Calculated properties

gaseous LuF3, name: lutetium trifluoride
functional: binary-encounter-Bethe (BEB) theory on G0W0 levels//ωB97X-D3(BJ)
remark: not checked against measurements
σ$_{max}$ (total electron-impact ionization): 7.62 Å²
electron ionization (EI) cross-section peak energy: 126 eV

two H trapped at one O vacancy in amorphous In–Ga–Zn–O with an In:Ga:Zn cation ratio of 3:2:1, per-site values, averaged
functional: r²SCAN + transition-state theory
remark: a learned potential made the glass; not checked against measurements; in r2SCAN it would probably ionise first at some sites
log10 of the lowest-barrier reaction rate (per second) from two H on metals to one H on metal and a hydroxyl at 100 °C in charge state 0: -1.9
log10 of the lowest-barrier reaction rate (per second) from two H on metals to one H on metal and a hydroxyl at 250 °C in charge state 0: 2.3
log10 of the lowest-barrier reaction rate (per second) from two H on metals to one H on metal and a hydroxyl at 400 °C in charge state 0: 4.7